Calculated properties

According to PBEsol+D3, GaAlN2 [P3m1] has an effective mass of electrons of 0.23 m_e. According to GGA-PBEsol, LiBiO₂ [I4₁/amd] has an effective mass of electrons of 0.15 m_e. At the DFT-LDA level, PbMg4Se5 [Imm2] (remark: doubtful) shows an effective mass of electrons of 0.65 m_e. At the r2SCAN meta-GGA level, ordered Mg₀.₅Zn₀.₅Te [P3m1] shows an effective mass of electrons of 0.14 m_e. At the GFN1-xTB (tight binding) level, ordered W₀.₅Mo₀.₅S₂ [P6̄m2] (remark: doubtful: it relaxed to a cell whose proportions differ from the given one's by over 8%) shows an effective mass of electrons of 0.85 m_e. According to GGA-PBE, ScInGa₂O₆ [R3] (-3.6% strain along the [11̄00] axis, no transverse cell relaxation) has an effective mass of electrons of 0.32 m_e. At the GGA-PBEsol level, GaAlO₃ [Cm] ([001] axis strained uniaxially by -1.5%) shows an effective mass of electrons of 0.32 m_e. According to r2SCAN meta-GGA, Cd2HfSnO6 [C2/m] has an effective mass of electrons of 0.28 m_e.